Simulation summary

- Al8C3N4 (space group R-3m), Cl substituting for N (site 2 of 2), 1 in 12: r²SCAN+D4 mean density of states in a window of roughly ±0.4 eV centred on EF 0.102 states/eV per atom
- tetragonal BaIr2BAs (space group I4mm), As-site P, 1 out of 5: r²SCAN-L mean density of states in a window of roughly ±0.4 eV centred on EF 0.335 states/eV per atom
- La2Ni3MnSi4 (space group P-4m2): DFT (PBEsol) average volume per atom 15.9 Å³ per atom
- β-Li3TaO4 (space group C2/c), Li-site Pd (site 1 of 3), 1 out of 12: DFT-LDA total magnetic moment per cell 0.999 Bohr magnetons, maximum site-projected spin moment 0.690 Bohr magnetons
- monoclinic Ge4Si3C (space group Cm): SevenNet-l3i5 (machine-learned potential) average volume per atom 19.2 Å³ per atom
- orthorhombic Mg8Pt2Bi3 (space group Cmmm), neutral Bi vacancy (11-fold site), 26-site supercell, all Δμ = 0 relative to the elemental phases: DFT (PBEsol) formation enthalpy 1.24 eV
- monoclinic Ge2Si2C(010) slab (space group Cm), 3.6 Å thick layer: DFT (PBEsol) IP 4.86 eV
- La6Co2Pd (space group P-31m), (11-20) surface, 13.9 Å film: DFT (PBEsol) calculated electronic band gap 0.00 eV
- HfTiTa2Ge2 (space group I4mm), Sc substituting for Ta, 1 in 10: HSE06 hybrid DFT mean density of states in a window of roughly ±0.4 eV centred on EF 0.421 states/eV per atom
- tetragonal Zr2TaGe2(100) slab (space group P4/mbm), 3.5 Å thick layer: r2SCAN meta-GGA electron work function 3.95 eV
- orthorhombic La2Zn3Ga4Sn (space group C222), Ga-site Li (site 2 of 3), 1 out of 12: MACE-MPA-0 (machine-learned potential) substitution energy 0.38 eV
- CdAt2 (space group R-3m), neutral At-on-Cd antisite (site 1 of 2), 24-atom cell: HLE17 (remark: doubtful: the moment doesn't fit the electron count, so bands are partly filled on this k-mesh) total magnetic moment per cell 1.474 Bohr magnetons, maximum site-projected spin moment 0.504 Bohr magnetons
- gamma-Ti3O5, Ti-site W (site 1 of 2), 16.7% W substitution: r2SCAN meta-GGA unit cell dimension a 10.29 Å, lattice constant b 4.918 Å, cell length c 7.303 Å, mean dopant–neighbour distance over the 6 closest atoms 2.070 Å, relative change in mean atomic volume 0.709 %
- tetragonal BaCo2P4 (space group I4/mmm), Co-site Fe, 1 out of 8: HSE06 hybrid DFT mean density of states in a window of roughly ±0.4 eV centred on EF 0.324 states/eV per atom
- tetragonal Y2ZrP3(100) slab (space group I4/mmm), 7.7 Å thick layer: DFT (PBEsol) mean density of states in a window of roughly ±0.2 eV centred on EF 0.350 states/eV per atom
- NbPt (space group Pmma), (100) surface, 6.9 Å film: r2SCAN meta-GGA electron work function 4.75 eV
- cubic LaYPdCu(110) slab (space group F-43m), 7.5 Å thick layer: HSEsol+SOC calculated electronic band gap 0.00 eV
- TiTaNbRh (space group P4mm), (110) surface, 4.5 Å film: DFT (PBEsol) electron work function 4.35 eV
- cubic TiTaFeCo (space group F-43m), neutral Ta-on-Co antisite, 32-site supercell, all Δμ = 0 relative to the elemental phases: r²SCAN+rVV10 (remark: doubtful: it includes the strain energy of another functional's geometry) formation enthalpy 1.51 eV
- KLi6IrO6 (space group R-3m), neutral O vacancy, 28-atom cell, from the pure elements: SevenNet-0 (machine-learned potential) formation enthalpy 3.02 eV
- monoclinic BaBOF3 (space group P21/c), B-site Si, 1 out of 8: r²SCAN+rVV10 (remark: doubtful: the cell isn't fully relaxed) calculated max. energy gap near EF 3.726 eV, calculated energy of the lowest unoccupied state relative to the highest occupied state 2.067 eV
- TiNiAl2 (space group P4/mmm), (110) surface, 8.0 Å film: HSE06 hybrid DFT mean density of states in a window of roughly ±0.2 eV centred on EF 0.475 states/eV per atom
- monoclinic BaAgAuSnSe4 (space group C2), neutral Sn vacancy, 32-site supercell: DFT (PBEsol) (remark: doubtful) total magnetic moment per cell 0.228 Bohr magnetons, maximum site-projected spin moment 0.036 Bohr magnetons
- rhombohedral Bi2AsSe(11-20) slab (space group R-3m), 10.2 Å thick layer: r2SCAN meta-GGA ⟨dNN⟩ 2.858 Å, film thickness t from the outermost nuclear positions 8.781 Å, smallest interatomic separation 2.772 Å